Within rev-vdW-DF2//r2SCAN+rVV10, the reaction PH3(g) → PH2* + H* (dissociative adsorption) at the two atoms of one dimer (bare Si and bare Si) on otherwise H-covered Si(001)-2×1 (2.36 nm² cell) (remark: r2SCAN+rVV10 missed its lab check on barriers) is found to have an activation energy with respect to the adsorbed reactant of 0.58 eV, a ΔE_TS with reactants at infinite separation as reference of -0.41 eV and a backward reaction barrier of 1.87 eV.
The reaction O-SiH(NMe2)2* + OH → O-Si(NMe2)2(OH)* + H (ligand's substitution by a radical; following O-H* + SiH(NMe2)3 → O-SiH(NMe2)2* + HNMe2; the grafted Si is bonded to one O of the surface) on α-cristobalite SiO2(101) with 4.9 single silanols per nm² (1.63 nm² cell) was studied in rev-vdW-DF2//r2SCAN+rVV10 (remark: not checked against measurements; a higher saddle may lie on the way; depends on whether the radical takes a hydrogen bond; the surface has already gained unpaired spins), where its activation energy with respect to the adsorbed reactant equals 0.05 eV.